DFT results

compound; space group; case; method; remark; result
Ti2NbC; C2/m; -; HSE06; -; theoretical band gap 0.00 eV
C2 Ti1 W1; No. 38; -; r2SCAN; -; formation energy -0.25 eV/atom
KAgZn3O4; Cm; +0.8% biaxial strain in the (010) plane; MACE-MPA-0 (machine-learned potential); -; "energy relative to the unstrained cell 0.756 meV/atom; mean in-plane stress, positive in tension 1.051 GPa"
Hf4ZnSnN2; P-6m2; -; SevenNet-l3i5 (machine-learned potential); -; lowest optical phonon at the zone centre (negative if imaginary) 43.62 cm⁻¹
MgZrAuAg; F-43m; -; PET-OMat-S (machine-learned potential); -; "longitudinal speed of sound in a polycrystal 3.893 km/s; transverse speed of sound in a polycrystal 1.830 km/s; elastic Debye temperature 229.4 K"
Be2 Cd1 Se5 Zn2; No. 160; -; PBEsol; without LO-TO splitting; highest zone-center phonon frequency 540 cm-1
SrMgSe2; R-3m; -; PBEsol; -; bulk modulus 54 GPa
Ni2 Ru1 W1; No. 123; -; HISS; doubtful; mean Fermi velocity 3.397 10⁵ m/s
Al7 Pt1; No. 225; -; EAM (force field); -; lowest optical phonon at the zone centre (negative if imaginary) 93.69 cm⁻¹
MgSc2SiO6; R-3; -; PET-OMat-S (machine-learned potential); -; bulk modulus 140 GPa
LaRhC2; Amm2; -; PBEsol; doubtful: it relaxed to a cell whose proportions differ from the given one's by over 8%; volume 14.6 Å³/atom
Sn6Se2Te3S; C2; -; r2SCAN; -; "lattice constant a 7.545 Å; lattice constant b 13.56 Å; lattice constant c 7.543 Å; β of the conventional cell 110.3 °; mean distance from Te to its 6 nearest neighbours 3.181 Å; mean distance from S to its 6 nearest neighbours 3.069 Å"
Ga1 Mg3 Sr1; No. 63; -; PBEsol; -; formation energy -0.15 eV/atom
Hg3 Te5 Zn2; No. 119; -; r2SCAN+D3(BJ); -; hole mass (harmonic mean over directions) 0.071 m_e
Ba1 Cd1 O4 Sn1; No. 26; -; r2SCAN; -; "highest zone-centre vibration of the computed cell 587.1 cm⁻¹; energy of mixing from Ba2SnO4 and Cd2SnO4 in the Pbam structure 26.11 meV/atom"
Ca2 Pd1 Se1; No. 166; -; PBEsol; -; volume 25.0 Å³/atom